Calculated properties

[r2SCAN+rVV10] trigonal La2CaAs2Te (No. 156): formation energy from the elements = -1.82 eV atom⁻¹
[r2SCAN+rVV10] orthorhombic IrSnS4 (No. 57): formation energy from the elements = -0.51 eV atom⁻¹